Calculated properties

Task: estimate the hybrid DFT (HSE06) result for Y substituting for Pt at the PtSi(110)/Si(111) interface (at a coverage of 1.3 × 10¹⁴ atoms cm⁻²) (remark: another sort of site lies lower; a lone dopant may differ; an idealized interface; the same calculation in r2SCAN failed its lab check).
Answer: segregation energy (from the interior of PtSi) -1.87 eV and shift of the electron barrier (doped less clean) -0.16 eV

Q: What does r2SCAN+rVV10 give for the Ta2O5 (100)–Fe (110) interface (remark: this method failed a lab check: a work of adhesion's change between two substrates)?
A: The work of separation is 1.71 J/m², the work of adhesion (at most twice the metal's surface energy) is 1.71 J/m² and the contact angle is 113 degrees.

Task: estimate the HSE06+SOC result for Zn0.5Mg0.5Se/Ge on Ge(110).
Answer: hole barrier from the first layer into the second -1.933 eV, computed first layer's gap 2.866 eV and computed second layer's gap 0.716 eV

Q: What does r2SCAN with HSE06 band edges give for the a-Al2O3–LaTa interface (remark: a learned potential made the glass; doubtful)?
A: The hole barrier is 4.983 eV.

Q: What does r2SCAN with hybrid band edges give for amorphous B2Si2O7 on 4H-SiC (remark: a learned potential made the glass)?
A: The hole barrier is 3.477 eV.

Task: estimate the DFT (r2SCAN) result for crystalline Ru3Be on amorphous Al2O3 with 4.5 O/nm² between them (remark: a learned potential made the glass).
Answer: work function of the parted electrode 5.481 eV and unrelaxed work of separation 2.093 J/m²

Q: What does DFT (r2SCAN) give for the a-HfO2–PbTa interface (remark: a learned potential made the glass; this method failed a lab check: effective work function on HfO₂)?
A: The effective work function is 4.342 eV.

Task: estimate the r2SCAN+rVV10 with HSE06 band edges result for trigonal Ti2O (0001)/rhombohedral LaCuO2 (01-12) (remark: this method failed a lab check: a barrier's change between two metals on one substrate).
Answer: electron barrier 0.85 eV and hole barrier 2.96 eV

Task: estimate the r2SCAN+rVV10 result for monoclinic Nb6C5 (021) covered by cubic MgPd (100).
Answer: work of separation 3.21 J/m², shortest distance across 2.06 Å and contact potential 1.18 eV

Q: What does r2SCAN+rVV10 give for tetragonal SrGa4 (112) covered by cubic YNi2 (111)?
A: The work of separation is 2.46 J/m², the shortest distance across is 2.35 Å and the contact potential is -0.18 eV.

Q: What does DFT (r2SCAN) give for the a-HfO2–ReRu interface (remark: a learned potential made the glass)?
A: The work function of the parted electrode is 4.454 eV and the unrelaxed work of separation is 2.167 J/m².

Task: estimate the r2SCAN+rVV10 result for tetragonal InGaSb2 (100) [zincblende (110)] covered by hexagonal Zr5Ge3 (10-10).
Answer: shortest distance across 2.90 Å and interface dipole -0.43 eV

Q: What does r2SCAN+rVV10 give for Os(0001) on Ti-ended TiB2(0001) (aluminium diboride structure)?
A: The work of separation is 6.14 J/m², the work of adhesion (at most twice the metal's surface energy) is 6.14 J/m², the contact angle is 47 degrees and the spacing is 2.31 Å.

Q: What does r2SCAN+rVV10 with HSE06 band edges give for the LaOBr (001)–Au (111) interface?
A: The electron barrier is 2.17 eV.

Task: estimate the DFT (r2SCAN) result for H_i at the Al0.5Ga0.5As/GaAs(001) heterointerface (at a coverage of 1.56 × 10¹⁴ atoms cm⁻²).
Answer: energy relative to the main interface site (as an interstitial, in the interior of GaAs) 0.07 eV, energy relative to the main interface site (as an interstitial, in the interface) 0.00 eV and energy relative to the main interface site (as an interstitial, in the interior of Al0.5Ga0.5As) -0.04 eV

Q: What does r2SCAN with HSE06 band edges give for an YRh2/Ga2AsP (001) stack (remark: this method failed its lab check)?
A: The electron barrier is 0.78 eV and the hole barrier is 1.03 eV.